Computed values

At the PBEsol on HSE06 geometries level, a Si dangling bond (backed by three Si) (charge 0; spin moment 1 μB; 0.9 Å into the Si from the interface; nearest its centre are Si at 0.0 Å, Si at 2.4 Å and Si at 2.4 Å) in a stack of SiO2 on Si(001) under 1.5% biaxial tension (remark: atoms' shifts narrowly missed their lab check; one small model of the interface) shows an initial-state Si 2p binding energy shift due to the defect, for a single atom 3.9 Å from the defect centre of -0.01 eV, an initial-state Si 2p binding energy shift due to the defect, for a single atom 4.0 Å from the defect centre of 0.00 eV, an initial-state O 1s binding energy shift due to the defect, for a single atom 4.1 Å from the defect centre of -0.01 eV, a mean initial-state Si 2p core-electron binding energy shift (ΔCEBE) induced by the defect on 2 atoms lying 4.1 Å from its centre of 0.00 eV and an initial-state Si 2p binding energy shift due to the defect, for a single atom 4.2 Å from the defect centre of 0.00 eV.
At the PBEsol on HSE06 geometries level, interstitial H (charge +1; 4.5 Å into the 4H-SiC from the interface at the Si face (0001) of 4H-SiC; nearest its centre are H at 0.0 Å, C at 1.1 Å and Si at 1.8 Å) in a stack of nitrided 4H-SiC/SiO2 stack with (0001) and (000-1) interfaces (remark: atoms' shifts narrowly missed their lab check; one small model of the interface) shows a defect-induced ΔE_B(Si 2p) (initial state, one atom 3.1 Å from the defect center, lower of 2 distinct values there) of 0.36 eV, a change in Si 2p binding energy on introducing the defect (initial-state model, single atom, higher in value of 2 kinds of site 3.1 Å from the defect centre) of 0.44 eV, a defect-induced ΔE_B(C 1s) (initial state, one atom 3.3 Å from the defect center, lower of 2 distinct values there) of 0.36 eV and a change in C 1s binding energy on introducing the defect (initial-state model, single atom, higher in value of 2 kinds of site 3.3 Å from the defect centre) of 0.58 eV.